MACE-MPA-0 (machine-learned potential) gives Zr₂V₃Pt in P6₃/mmc, hexagonal a G_Hill of 44.50 GPa, a polycrystalline Young's modulus (Hill) of 120.4 GPa, a second-order elastic constant C11 of 192.3 GPa, a second-order elastic constant C12 of 114.3 GPa, a second-order elastic constant C13 of 100.5 GPa and a second-order elastic constant C33 of 216.2 GPa.